Simulation summary

Task: estimate the r2SCAN+rVV10 with HSE06's edges result for SrHfO3 (space group Pnma) (partner: Al(001)).
Answer: r2SCAN+rVV10 Schottky barrier (E_CBM − EF) against Al(001) using HSE06 band edges 1.78 eV and ΦBp at the interface with Al(001) (r2SCAN+rVV10 with HSE06 band edges) 4.09 eV

Task: estimate the r2SCAN with HSE06 band edges result for the Pb/CdSe(10-10) metal-semiconductor junction (remark: this method failed a lab check: a barrier's change between two contacts on one III–V crystal; this method failed a lab check: a barrier's change between two nitrides or other such compounds on Si or Ge).
Answer: φBn -0.171 eV and φBp 1.59 eV

Task: estimate the r2SCAN+rVV10 with HSE06 band edges result for the tetragonal ZrO2(001)/trigonal Te(10-10) heterojunction.
Answer: hole barrier from ZrO2 into Te -3.48 eV and electron barrier from Te into ZrO2 1.80 eV

Task: estimate the HSE06 hybrid DFT result for Ca2HfGeO6 (space group R3).
Answer: calculated lowest direct bandgap 5.84 eV and calculated band gap in the presence of spin-orbit coupling 5.68 eV

Task: estimate the r2SCAN+rVV10 result for cubic MgO(100) on top of orthorhombic LaYO3(100).
Answer: interface separation energy 0.863 J/m2, shortest interfacial contact distance 2.07 Å and interface dipole Δ -0.0375 eV

Task: estimate the r2SCAN+rVV10 result for monolayer Sb2Te3 on RuAl(110) (remark: the sheet didn't stay whole).
Answer: energy per unit area to separate the interface into unrelaxed slabs 1.81 J/m2, interlayer spacing at the contact 2.40 Å, contact work function 4.83 eV and vacuum level shift on adding the 2D layer -0.320 eV

Q: What does r2SCAN+rVV10 give for In(101) bonded to ThO2(111) (remark: this method failed a lab check: a work of adhesion's change between two substrates)?
A: The work of interfacial separation per unit area is 0.560 J/m2, the adhesion energy Wad (capped at twice the metal's surface energy) is 0.558 J/m2 and the contact angle θ is 85.4 °.

Task: estimate the r2SCAN+rVV10 result for Fm-3m SrO(100) on P4/mmm TlAlF4(001).
Answer: interface separation energy 0.399 J/m2, shortest interfacial contact distance 2.57 Å and interface dipole Δ -0.555 eV